* Sc2Sn2O7 [Pmmn]: r2SCAN+rVV10 net spin moment 0.00 μB per atom